We ran r2SCAN on Sc3Co2Ga (P4/mmm, no. 123) and found that its electronic density of states near the Fermi level (within about 0.2 eV) is 0.369 states/eV per atom, its spin polarization near the Fermi level is 27.24 % and its largest atomic spin magnetic moment is 1.340 Bohr magnetons.